Simulation summary

Nb_2 on clean TiN(100), lowest-energy isomer identified, without surface reaction | DFT-PBEsol (remark: the same calculation in r2SCAN+rVV10 missed its lab check) | binding energy per atom against isolated adatoms (positive if bound): 1.48 eV | energy to detach one atom as an isolated adatom: 2.96 eV | energy per atom relative to the bulk metal: 2.25 eV